Relaxed structures from a DFT study of the gas-phase protolysis NbH2F3 + H2 → NbH3F2 + HF

They can include metastable forms and fragments. Learned potentials proposed many of the starting structures.

The products' complex (3 F, 4 H and 1 Nb atoms, singlet), relaxed in ωB97X-D3(BJ):
8
pbc="F F F"
Nb 0.454 -0.105 0.223
F 0.143 1.288 1.404
F -2.065 -0.057 0.312
F 0.034 -1.906 0.113
H 2.109 -0.338 0.658
H 1.69 0.298 -0.878
H -2.361 0.284 -0.506
H -0.005 0.537 -1.325
